First-principles data

Q: What does DFT (r2SCAN) give for HfTa3Se7O (space group Pmm2) (remark: doubtful: it includes the strain energy of another functional's geometry)?
A: The ΔE_mix vs. Pmmm HfTa3O8 and Pmmm HfTa3Se8 is 58.17 meV/atom.